Simulation summary

According to r2SCAN, W occupying Cu sites at the (211) twin boundary of θ-CuAl2 (most compressed Cu substitutional site, solute coverage 1/0.74 nm⁻²) (remark: not checked against measurements) has a segregation energy relative to a substitutional site in bulk CuAl2 (negative = favorable segregation) of 0.02 eV.